Calculations on benzoic acid adsorbed on pristine Ru(0001) (1.01 nm² periodic slab model) with r2SCAN+rVV10 yield a d_min(C_molecule–Ru_surface) of 2.13 Å, a d_min(O_molecule–Ru_surface) of 2.21 Å, an adsorption-induced strain of the molecule's most stretched C–C bond of 4 % and a Bader charge of the adsorbate of -0.77 e.